DFT results

Calculations on the (B_Ga–Fe_Ga) defect complex in gallium mononitride (charge +1, spin 3, about C1 symmetry, nucleus: Ga with 4 N at 1.94 to 1.96 Å, 3.18 Å from the atom with the most spin) with DFT-HSE06 (remark: a state with opposed spins is lower; not HSE06's ground state; the isotropic part lacks core polarization) yield a principal ⁶⁹Ga hyperfine value (smallest in size) of 3.94 MHz, a principal ⁶⁹Ga hyperfine value (middle in size) of 4.53 MHz and a principal ⁶⁹Ga hyperfine value (largest in size) of 7.02 MHz.